* rhombohedral AlF3, hole carriers: HSE06 with spin–orbit coupling (remark: The holes are so heavy that they may hop rather than move in bands, which the calculation assumes) Seebeck coefficient at 600 K and a carrier concentration of 1e+18 cm⁻³ 888 uV/K, Seebeck coefficient at 600 K and a carrier concentration of 1e+19 cm⁻³ 690 uV/K, Seebeck coefficient at 600 K and a carrier concentration of 1e+20 cm⁻³ 492 uV/K, Seebeck coefficient at 600 K and a carrier concentration of 1e+21 cm⁻³ 295 uV/K
* In7GaP8 [F-43m], holes: r2SCAN with spin–orbit coupling (remark: The undoped crystal's own electrons and holes change the coefficient by 10 μV/K or more up to 10¹⁸ per cm³ at 900 K, and the second set's often at heavier doping and lower temperature too. Those values hang on the gap, and on giving electrons and holes the same relaxation time. r2SCAN usually makes a gap too narrow. HSE06 gives these bands a gap of 1.42 eV) Seebeck coefficient at 600 K and a carrier concentration of 1e+18 cm⁻³ 632 uV/K, Seebeck coefficient at 600 K and a carrier concentration of 1e+19 cm⁻³ 434 uV/K, Seebeck coefficient at 600 K and a carrier concentration of 1e+20 cm⁻³ 244 uV/K, Seebeck coefficient at 600 K and a carrier concentration of 1e+21 cm⁻³ 88 uV/K